Q: What does RPBE//rev-vdW-DF2 give for the SiI* ⟶ I* + Si* dissociation on the Si-terminated (111) facet of NiSi<sub>2</sub> (remark: the saddle is mainly another motion than the bond's breaking)?
A: The activation energy from the adsorbed reactant is 0.38 eV.

Q: What does HSE06 ΔSCF give for an Al atom (bonded to 1 O at 1.81 Å and 3 N at 1.89 to 1.91 Å; 0.8 Å into the Al0.25Ga0.75N from the interface at the Ga face (0001) of Al0.25Ga0.75N) in a stack of Al<sub>2</sub>O<sub>3</sub>/Al<sub>0.25</sub>Ga<sub>0.75</sub>N(0001) (remark: atoms' shifts narrowly missed their lab check; one small model of the interface; the glass has partly ordered; the frozen core made Al's shifts 12% off in test molecules)?
A: The aluminum 2p binding energy minus its average over the interior of the Al<sub>0.25</sub>Ga<sub>0.75</sub>N is 0.32 eV.

Task: estimate the transition-state theory on rev-vdW-DF2//r2SCAN+rVV10 result for the reaction Mo(NMe2)4 → C8H23MoN4* + H* (by C-H scission; Mo(NMe2)4 = tetrakis(dimethylamido)molybdenum) on clean Mo(110) surface (10 Pa gas pressure, 1.12 nm² cell) (remark: this method missed its lab check on sticking probabilities; other bonds change too; the adsorbed molecule has a nearly broken bond; with estimated vibrations).
Answer: log10 of the site-normalised net rate (s⁻¹) at 150 °C, parallel reactions not considered 4.2, log10 of the site-normalised net rate (s⁻¹) at 250 °C, parallel reactions not considered 4.1, log10 of the site-normalised net rate (s⁻¹) at 350 °C, parallel reactions not considered 4.1 and log10 of the site-normalised net rate (s⁻¹) at 450 °C, parallel reactions not considered 4.1

Q: What does r2SCAN+rVV10 give for polar orthorhombic (Pca21) ZrO2 with Ca on 3.12% of the cation sites and compensating vacancies on 1.56% of the O sites ((111) film at -1% biaxial strain, one quasi-random Zr31CaO63 cell, uniform polarization reversal with the polar and spacer layers swapping roles)?
A: The V/N<sub>cation</sub> at the transition state is 33.88 Å^3 and the theoretical band gap (at the transition state) is 4.1 eV.

Task: estimate the ωB97M-V//PBE0-D3(BJ) result for the gas-phase reaction Hf(OMe)3(OiPr) → Hf(OMe)3 + OiPr (remark: not checked against measurements).
Answer: bond-breaking enthalpy at 298 K 493.0 kJ/mol, Gibbs free energy of reaction at 298 K and 1 bar 432 kJ/mol, Gibbs free energy of reaction at 500 K and 1 bar 386 kJ/mol and Gibbs free energy of reaction at 700 K and 1 bar 340 kJ/mol

Q: What does rev-vdW-DF2 give for CH<sub>3</sub>NCH<sub>2</sub> on Mo/N-terminated β-Mo<sub>2</sub>N(001)?
A: The nearest surface Mo distance from adsorbate C is 2.25 Å, the nearest surface Mo distance from adsorbate H is 2.11 Å, the nearest surface Mo distance from adsorbate N is 2.20 Å, the maximum C-H bond length within the adsorbate is 1.16 Å and the maximum C-N bond length within the adsorbate is 1.47 Å.

Task: estimate the r2SCAN-D4//ωB97X-D3(BJ) result for the gas-phase ligand exchange MoH2Cp2 + Zn(C2H5)2 → MoH(C2H5)Cp2 + ZnH(C2H5) (remark: not checked against measurements).
Answer: heat of reaction ΔH at 298 K 48.3 kJ/mol

Q: What does LAK on r2SCAN geometries give for an O atom (bonded to 4 In at 2.09 to 2.45 Å) in amorphous oxide with a metal composition of In:Ga:Zn = 10:1:1 (undefected host, quenched structure no. 2) (remark: such values missed their lab check; a learned potential made the glass)?
A: The NQCC C_Q for ¹⁷O is -1.32 MHz.